- CrGa4Ge (No. 8): r2SCAN site magnetic moment (max.) 2.03 Bohr magnetons, μ_0M_s 0.00 T, spin polarization ratio at the Fermi energy (absolute value) 0.00 %
- Cs35Au36(21-30) surface (No. 187): r2SCAN surface energy γ 0.24 J m⁻²